First-principles data

gaseous WO(NH2)2, name: diamidooxotungsten by ωB97M-V//ωB97X-D3(BJ) => change in the cation's energy on relaxing from the neutral's geometry -0.08 eV
gaseous ZrH2F, name: fluorodihydridozirconium by ωB97M-V//ωB97X-D3(BJ) => change in the cation's energy on relaxing from the neutral's geometry -0.35 eV
gaseous Mn(CO)4, name: tetracarbonylmanganese by ωB97M-V//ωB97X-D3(BJ) (remark: a ground state's spin is unsure) => change in the cation's energy on relaxing from the neutral's geometry -0.57 eV, change in the anion's energy on relaxing from the neutral's geometry -0.50 eV
gaseous TaMeCl, name: chloro(methyl)tantalum by ωB97M-V//ωB97X-D3(BJ) (remark: a ground state's spin is unsure) => change in the cation's energy on relaxing from the neutral's geometry -0.44 eV, change in the anion's energy on relaxing from the neutral's geometry -0.13 eV
gaseous MoOCl(OiPr), name: chloro(isopropoxo)oxomolybdenum by ωB97M-V//ωB97X-D3(BJ) => change in the cation's energy on relaxing from the neutral's geometry -0.48 eV, change in the anion's energy on relaxing from the neutral's geometry -0.15 eV
gaseous CrCl, name: chromium monochloride by ωB97M-V//ωB97X-D3(BJ) => change in the cation's energy on relaxing from the neutral's geometry -0.09 eV
gaseous MgCl(NHtBu), name: (tert-butylamido)chloromagnesium by ωB97M-V//ωB97X-D3(BJ) => change in the cation's energy on relaxing from the neutral's geometry -0.25 eV
gaseous Rh(OMe)2, name: dimethoxorhodium by ωB97M-V//ωB97X-D3(BJ) => change in the cation's energy on relaxing from the neutral's geometry (the cation is rearranged) -1.61 eV, change in the anion's energy on relaxing from the neutral's geometry (the anion is rearranged) -0.73 eV
gaseous Si2Cl6, name: hexachlorodisilane (HCDS) by ωB97M-V//ωB97X-D3(BJ) => change in the cation's energy on relaxing from the neutral's geometry -0.79 eV
gaseous Ru(EtCp)Me(CO)2, name: dicarbonyl(ethylcyclopentadienyl)(methyl)ruthenium by ωB97M-V//ωB97X-D3(BJ) => change in the cation's energy on relaxing from the neutral's geometry -0.57 eV
gaseous AsH2(NHMe), name: (methylamino)arsine by ωB97M-V//ωB97X-D3(BJ) => change in the cation's energy on relaxing from the neutral's geometry -0.87 eV
gaseous GeH2Br2, name: dibromogermane by ωB97M-V//ωB97X-D3(BJ) => change in the cation's energy on relaxing from the neutral's geometry -0.66 eV
gaseous ZrCp(OH)2, name: (cyclopentadienyl)dihydroxozirconium by ωB97M-V//ωB97X-D3(BJ) => change in the cation's energy on relaxing from the neutral's geometry -0.10 eV
gaseous Sn(SMe)4, name: tetrakis(methanethiolato)tin by ωB97M-V//ωB97X-D3(BJ) => change in the cation's energy on relaxing from the neutral's geometry -0.64 eV
gaseous GaCl(NEt2), name: chloro(diethylamido)gallium by ωB97M-V//ωB97X-D3(BJ) (remark: the ion is at best metastable) => change in the cation's energy on relaxing from the neutral's geometry -1.52 eV
gaseous Mo(CO)2(NO), name: dicarbonyl(nitrosyl)molybdenum by ωB97M-V//ωB97X-D3(BJ) => change in the cation's energy on relaxing from the neutral's geometry -0.54 eV